First-principles data

Calculations on Sm2Rh3Ge (R-3m) with r2SCAN yield a volume per atom of 18 Å³/atom.
With r2SCAN, we obtain for CaCo2BP (I4mm) a volume per atom of 13 Å³/atom.
With r2SCAN, we obtain for Mg2CuIn3 (Cmcm) a volume per atom of 21 Å³/atom.
Calculations on CsLaCdSe3 (Cmcm) with r2SCAN+rVV10 yield a volume per atom of 33 Å³/atom.